Crystal, Space group, Theory, Rashba-like share of the spin pattern at the bottom of the conduction band (HSE06 hybrid functional) [%], Valley splitting at the valence band maximum (HSE06) [meV], Eg^dir − Eg (HSE06+SOC) [eV]
Cs2LiSbCl6, Fm-3m, HSE06 with spin-orbit coupling, 0.00, 0.000, 0.54